Sn2Te3 in R-3m, (0001)-oriented surface by the study of adsorption in HSE06+D4 (starting from r2SCAN's structures) -> adsorption energy of H by HSE06+D4 0.66 eV
Zr5O2 in C2/c, (22-1)-oriented surface by the study of adsorption in HSE06+D4 (starting from r2SCAN's structures) -> adsorption energy of H by HSE06+D4 -1.54 eV
AlZr4Ge7 in I-4m2, (001)-oriented surface by the study of adsorption in HSE06+D4 (starting from r2SCAN's structures) -> adsorption energy of H by HSE06+D4 0.25 eV, adsorption energy of OH by HSE06+D4 -0.39 eV, adsorption energy of H less that of OH by HSE06+D4 0.63 eV
AuSb2As in P4mm, (001)-oriented surface by the study of adsorption in HSE06+D4 (starting from r2SCAN's structures) (remark: on one of two sides that nearly tie) -> adsorption energy of H by HSE06+D4 0.36 eV
Nb2Ti3C4 in C2/m, (31-2)-oriented surface by the study of adsorption in HSE06+D4 (starting from r2SCAN's structures) -> adsorption energy of H by HSE06+D4 -1.16 eV, adsorption energy of Cl by HSE06+D4 -2.54 eV, adsorption energy of H less that of Cl by HSE06+D4 1.39 eV
SnMgCu2Te4 in I-42m, (102)-oriented surface, slab: large by the study of adsorption in HSE06+D4 (starting from r2SCAN+rVV10's structures) (remark: at this coverage) -> adsorption energy of H by HSE06+D4 0.06 eV
CsTeSe3 in P21/c, (10-2)-oriented surface by the study of adsorption in HSE06+D4 (starting from r2SCAN+rVV10's structures) (remark: at this coverage) -> adsorption energy of H by HSE06+D4 0.67 eV
LaP2 in Cc, (010)-oriented surface by the study of adsorption in HSE06+D4 (starting from r2SCAN's structures) (remark: at this coverage) -> adsorption energy of H by HSE06+D4 -0.20 eV
RbSb2Se4 in P-1, (10-1)-oriented surface by the study of adsorption in HSE06+D4 (starting from r2SCAN+rVV10's structures) -> adsorption energy of H by HSE06+D4 0.76 eV
NbS in P-6m2, (10-10)-oriented surface by the study of adsorption in HSE06+D4 (starting from r2SCAN's structures) -> adsorption energy of H by HSE06+D4 -0.91 eV
AgCu9 in Pmmm, (001)-oriented surface by the study of adsorption in HSE06+D4 (starting from r2SCAN's structures) -> adsorption energy of H by HSE06+D4 -0.24 eV, adsorption energy of S by HSE06+D4 -2.06 eV, adsorption energy of H less that of S by HSE06+D4 1.82 eV
InAu5K3 in Imma, (101)-oriented surface by the study of adsorption in HSE06+D4 (starting from r2SCAN's structures) -> adsorption energy of H by HSE06+D4 -0.59 eV
BaSc2Bi2O in P4/mmm, (100) surface, slab: large by the study of adsorption in HSE06+D4 (starting from r2SCAN's structures) (remark: at this coverage) -> adsorption energy of H by HSE06+D4 -0.52 eV
LaPt2Al3 in P6/mmm, (10-10) surface by the study of adsorption in HSE06+D4 (starting from r2SCAN's structures) -> adsorption energy of H by HSE06+D4 -0.87 eV, adsorption energy of CO by HSE06+D4 -1.19 eV, adsorption energy of H less that of CO by HSE06+D4 0.32 eV
Ca3C3Cl2 in Cmcm, (130)-oriented surface by the study of adsorption in HSE06+D4 (starting from r2SCAN's structures) (remark: at this coverage) -> adsorption energy of H by HSE06+D4 0.38 eV
Th4C2O in C2/m, (201)-oriented surface by the study of adsorption in HSE06+D4 (starting from r2SCAN's structures) -> adsorption energy of H by HSE06+D4 -1.32 eV
Li3Ag3Sn in P63/m, (0001) surface by the study of adsorption in HSE06+D4 (starting from r2SCAN+rVV10's structures) -> adsorption energy of H by HSE06+D4 -0.39 eV
Ru3Al2B2 in Cmmm, (111) surface by the study of adsorption in HSE06+D4 (starting from r2SCAN's structures) -> adsorption energy of H by HSE06+D4 -0.72 eV
Hf4C3N in R-3m, (01-18)-oriented surface by the study of adsorption in HSE06+D4 (starting from r2SCAN's structures) -> adsorption energy of H by HSE06+D4 -0.42 eV
Mo6CsSe7 in R-3, (10-11)-oriented surface by the study of adsorption in HSE06+D4 (starting from r2SCAN's structures) (remark: at this coverage) -> adsorption energy of H by HSE06+D4 -0.03 eV, adsorption energy of OH by HSE06+D4 0.22 eV, adsorption energy of H less that of OH by HSE06+D4 -0.25 eV
Cu6La5 in Cmmm, (010)-oriented surface by the study of adsorption in HSE06+D4 (starting from r2SCAN's structures) (remark: on one of two sides that nearly tie) -> adsorption energy of H by HSE06+D4 -0.74 eV
Al2Nb3C in P4132, (110)-oriented surface by the study of adsorption in HSE06+D4 (starting from r2SCAN's structures) -> adsorption energy of H by HSE06+D4 -1.22 eV
AlTi2N MAX phase, (10-10)-oriented surface by the study of adsorption in HSE06+D4 (starting from r2SCAN's structures) -> adsorption energy of H by HSE06+D4 -0.95 eV
W2B in I4/mcm, (001)-oriented surface by the study of adsorption in HSE06+D4 (starting from r2SCAN's structures) -> adsorption energy of H by HSE06+D4 -1.04 eV
B2 ScCu in Pm-3m, (110) surface by the study of adsorption in HSE06+D4 (starting from r2SCAN's structures) -> adsorption energy of H by HSE06+D4 -1.02 eV, adsorption energy of N by HSE06+D4 -2.43 eV, adsorption energy of H less that of N by HSE06+D4 1.41 eV
Ir4LaB4 in P42/n, (100)-oriented surface by the study of adsorption in HSE06+D4 (starting from r2SCAN's structures) -> adsorption energy of H by HSE06+D4 -0.48 eV, adsorption energy of S by HSE06+D4 -1.56 eV, adsorption energy of H less that of S by HSE06+D4 1.08 eV
stannite-type HgCu2GeTe4, (001)-oriented surface by the study of adsorption in HSE06+D4 (starting from r2SCAN's structures) -> adsorption energy of H by HSE06+D4 0.88 eV
MgHf5N6 in C2/m, (131) surface by the study of adsorption in HSE06+D4 (starting from r2SCAN's structures) -> adsorption energy of H by HSE06+D4 -0.68 eV
NbO in Pm-3m, (100)-oriented surface by the study of adsorption in HSE06+D4 (starting from r2SCAN's structures) -> adsorption energy of H by HSE06+D4 -0.81 eV
BaS3 in P-421m, (001)-oriented surface, slab: large by the study of adsorption in HSE06+D4 (starting from r2SCAN+rVV10's structures) -> adsorption energy of H by HSE06+D4 0.18 eV
Ti2Sc2N3 in C2/m, (31-1)-oriented surface by the study of adsorption in HSE06+D4 (starting from r2SCAN's structures) -> adsorption energy of H by HSE06+D4 -1.08 eV
Ti2CN in P4/mmm, (110) surface by the study of adsorption in HSE06+D4 (starting from r2SCAN's structures) -> adsorption energy of H by HSE06+D4 0.02 eV, adsorption energy of N by HSE06+D4 0.07 eV, adsorption energy of H less that of N by HSE06+D4 -0.05 eV